Ti2NbSi2 (P4/mbm) | PET-MAD-S 1.6 (machine-learned potential) | ΔHf: -0.81 eV per atom
Pb3CdSSe3 (Imm2) | HSE06 hybrid DFT (remark: doubtful: it includes the strain energy of another functional's geometry) | ΔHf: -0.55 eV per atom
Ag2CdSiS2Se2 (Fmm2) | DFT (PBEsol) | ΔHf: -0.39 eV per atom
HfTiZr2Ni2Si6 (Cm) | MACE-MPA-0 (machine-learned potential) | ΔHf: -0.49 eV per atom
ZrRuNiIn (F-43m) | MACE-MPA-0 (machine-learned potential) | ΔHf: -0.36 eV per atom
CoNi5 (P4/mmm) | r2SCAN meta-GGA (remark: doubtful: it includes the strain energy of another functional's geometry) | ΔHf: -0.01 eV per atom
Ba2PtAs2 (C2/m) | vdW-DF3-opt1 (remark: doubtful: it includes the strain energy of another functional's geometry) | ΔHf: -1.03 eV per atom
RaCa2Sb2 (P-3m1) | r2SCAN meta-GGA | ΔHf: -1.25 eV per atom
Cd4ZnSeTe4 (R3m) | r2SCAN meta-GGA | ΔHf: -0.58 eV per atom
Fe6CoPt (P4/mmm) | PET-OMat-S (machine-learned potential) | ΔHf: -0.06 eV per atom
Pd5Se4 (P21/c) | HSE06 hybrid DFT (remark: doubtful: it includes the strain energy of another functional's geometry) | ΔHf: -0.40 eV per atom
CrRu5Si4 (P4/mmm) | DFT-LDA (remark: not the ground state; doubtful: it includes the strain energy of another functional's geometry) | ΔHf: -0.52 eV per atom
SrAu2Sn2 (P21/m) | PET-OMat-S (machine-learned potential) | ΔHf: -0.58 eV per atom
TaTi3Mo2Pt2 (I4mm) | PET-OMAD-S (machine-learned potential) | ΔHf: -0.58 eV per atom
BaCaCo5Ge4 (Cm) | PET-OMat-S (machine-learned potential) | ΔHf: -0.30 eV per atom
In5Al2N3As4 (R3m) | PET-OMat-S (machine-learned potential) | ΔHf: -0.03 eV per atom
Rb2SrSn2Se4 (C2/m) | r²SCAN+D3(BJ)-ATM (remark: doubtful: it includes the strain energy of another functional's geometry) | ΔHf: -1.24 eV per atom
K2NiCl5 (I4mm) | HSE06 hybrid DFT | ΔHf: -1.44 eV per atom
MgCd2Zn3S6 (P31m) | AM05 (remark: doubtful: it includes the strain energy of another functional's geometry) | ΔHf: -0.73 eV per atom
BaSr3Ca4Sn4 (Pm) | HSE06 hybrid DFT | ΔHf: -0.75 eV per atom
Li2MgSnSe4 (Pc) | r2SCAN meta-GGA | ΔHf: -1.12 eV per atom
CuNbO3 (P-1) | HSE06 hybrid DFT (remark: doubtful: it includes the strain energy of another functional's geometry) | ΔHf: -1.99 eV per atom
PtCo2CuAl4 (I4/mmm) | DFT (PBEsol) | ΔHf: -0.58 eV per atom
LaYO2 (R-3m) | HSE06 hybrid DFT (remark: doubtful: it includes the strain energy of another functional's geometry) | ΔHf: -2.96 eV per atom